Calculated properties

[r2SCAN+rVV10 on rescaled r2SCAN geometries] TiB2 (titanium boride) [P6/mmm, #191], bound C–vacancy pair, with the vacancy on the Ti site, (remark: not checked against measurements): log₁₀ cv for 50% C trapping at 100 °C (cv in vacancies per host atom) = -50.7, log₁₀ cv for 50% C trapping at 400 °C (cv in vacancies per host atom) = -28.5, log₁₀ cv for 50% C trapping at 800 °C (cv in vacancies per host atom) = -18.2